Q: What does HSE06 give for BaHfAs₂ (space group R-3m)?
A: The density of states within about 0.2 eV of the Fermi energy is 0.095 states/eV per atom.